First-principles data

When a neutral Al atom on Ga's site in H-passivated GaN(000-1) (H on three top atoms in four, 1.05 nm² cell) is calculated with RPBE//r2SCAN+rVV10 (remark: r2SCAN+rVV10 missed its lab check), the subsurface segregation energy from layer 6 to layer 2, negative if favored is 0.00 eV and the E_seg, 6th → 4th layer (negative if favorable) is 0.00 eV.